DFT results

formula & space group & functional & result & measured \\
\hline
Rb2HfF6 & C2/c & DFT-r2SCAN & net moment 0.00 μB/atom & - \\
CsBaInSe3 & Cmcm & DFT-PBE & volume 40.6 Å³/atom & - \\
NaGd(CN2)2 & R-3m & DFT-r2SCAN & density 3.66 g/cm³; energy above competing phases 52 meV/atom; cohesive energy 5.68 eV/atom & - \\
Rb2CuP & Cmcm & DFT-HSE06 & theoretical band gap 1.90 eV & - \\
β-oxovanadium(V) phosphate & - & r²SCAN+U & net moment 0.00 μB/atom & - \\
KBaW2O3N3 & Cmc21 & DFT-r2SCAN & energy of formation -1.65 eV/atom & - \\
olivine-type dicalcium germanate & - & DFT-r2SCAN & net moment 0.00 μB/atom & - \\
Co3NbN4 & P-43m & DFT-r2SCAN & net moment 0.26 μB/atom & - \\
Sc2(SO3)3 & P63/m & G0W0 with the Bethe-Salpeter equation (from r²SCAN) & energy of the lowest direct exciton by G0W0 and the Bethe-Salpeter equation 5.64 eV; theoretical binding energy of the exciton that the optical gap counts 1.24 eV & - \\
RbCr5Se8 & C2/m & DFT-r2SCAN & density 5.25 g/cm³; energy above competing phases -19 meV/atom; cohesive energy 3.70 eV/atom & - \\
CsScSnSe3 & Cmcm & DFT-r2SCAN & net moment 0.00 μB/atom & - \\
vanadia & C2 & DFT-r2SCAN & density 4.18 g/cm³; energy above competing phases 78 meV/atom; cohesive energy 5.76 eV/atom & V2O5 (Pmmn): density 3.357 g/cm³, cohesive energy 5.56 eV per atom \\